Simulation summary

oxygen-vacancy–hydrogen complex near the interface of an amorphous HfO₂ film on amorphous In₃GaZn₂O₈, 0.5 Å into the amorphous In3GaZn2O8 from interface 2 by TASK (remark: one site in one model; the glass itself may hold the carrier; the passivant doesn't stay bonded at the defect; includes a wider rearrangement of the stack; the same calculation in HSE06 missed its lab check) → E_t − E_v (+3/+1), a-In₃GaZn₂O₈ 2.04 eV
oxygen vacancy near the a-Al₂O₃/a-In₃GaZn₂O₈ interface, 2.8 Å into the amorphous In3GaZn2O8 from interface 2, at a site bonded to 1 Ga + 1 In + 1 Zn by TASK (remark: one site in one model; one charge is only metastable; the glass itself may hold the carrier; includes a wider rearrangement of the stack; not converged with the cell's size; a lower structure may be missing; the same calculation in HSE06 missed its lab check) → E_t − E_v (+2/+1), a-In₃GaZn₂O₈ 2.28 eV